Computed values

We ran vdW-DF2 on H2O on O-capped TiN(111), one full O layer on the next layer's N sites (coverage 1.08 per nm², intact) (remark: the slab relaxes otherwise than in r2SCAN+rVV10; an idealized termination) and found that its shortest bond from adsorbate O to surface Ti is 2.17 Å.